Computed values

crystal; space group; system; method; result
trigonal Rb₂NaCoH₆; P-3m1, no. 164; -; PBEsol; median optical excitation energy 5.806 eV
tetragonal SrSnO3; I4/mcm; -2.4% uniaxial strain along [110]; r2SCAN; "median optical excitation energy 9.659 eV; strain energy per atom 6.148 meV per atom; σ (uniaxial, tension positive) -6.013 GPa"
ZnInAsSe; R3m; +4.5% biaxial strain in the (0001) plane, other dimensions held; r2SCAN; "median optical excitation energy 3.685 eV; strain energy per atom 41.04 meV per atom; mean biaxial stress (tension positive) 5.174 GPa"
rhombohedral CaZnCdSeO₆; R3, no. 146; on the lattice of CaZnCdTeO6; r2SCAN; median optical excitation energy 8.697 eV